melt-quenched amorphous InGaZnO4 (quench rate 3 K/ps), In atom (neighbours O at 2.15, 2.25, 2.26, 2.39 and 2.45 Å; nearest metal Ga at 3.10 Å; 1.84 Å from the defect) with the most spin in its sphere at an O vacancy (charge +1; the missing O was bonded to 3 In; nearest metals In at 1.8 Å, In at 2.3 Å, In at 2.4 Å, Ga at 2.9 Å and Ga at 3.5 Å)
functional: LAK on r2SCAN geometries
remark: a learned potential made the glass; it may ionize in a larger cell; this form is never the stable one in HSE06
s-orbital spin population in the atom's PAW sphere: 0.149 electrons
p spin population ρp inside the atom's PAW sphere: 0.058 electrons
d contribution to the atomic spin moment inside the PAW sphere: 0.000 electrons